Simulation summary

crystal; system; functional; remark; Zn 2p3/2 BE (vs. E_vac of the adsorbate-free surface, one-point calibration to experiment) [eV]
hydroxylated wurtzite ZnO(0001) (5.6 bridging OH/nm²); "surface Zn atom (bonded to 4 O; 1.2 Å below the adsorbate-free surface's top heavy atom) beside intact adsorbed iPrOH, coverage 0.92 per nm²"; HSE06 ΔSCF on r2SCAN+rVV10 geometries; "the slab has an unscreened polarization field; the slab's own field lowers the top's lines by roughly 0.2 eV against the substrate's; its calibration, in a metal, may not carry over; at best metastable, as a reacted form is lower; a bond of the surface opens"; 1024.27